DFT results

Within r2SCAN, the Σ15 (5-12)[11-2] symmetric tilt grain boundary in bcc Fe (remark: r2SCAN probably overstates its magnetism) is found to have a minimum Fe-Fe distance of 2.38 Å.